{"compound": "rutile ZnF2", "space_group": "P42/mnm", "system": "temperature: 900, bands: hse06, carriers: holes, doping: 19", "method": "strained cells' stresses (r2SCAN)", "P-wave modulus M as provided to AMSET [GPa]": 166}
{"compound": "zinc gallium hafnium nitride (ZnGa2HfN4)", "space_group": "I-42m, tetragonal", "system": "temperature: 300", "method": "r2SCAN", "c-axis lattice thermal conductivity at 300 K from the Boltzmann transport equation with r2SCAN [W m-1 K-1]": 41.78}
{"compound": "strontium lanthanum selenide (SrLaSe2)", "space_group": "P4/mmm, tetragonal", "method": "r2SCAN", "net magnetic moment μ [μB/atom]": 0.00}
{"compound": "Mg-Hg-Ga compound Mg5HgGa2", "space_group": "I4/mcm, tetragonal", "method": "r2SCAN", "average volume per atom [Å³/atom]": 20.5}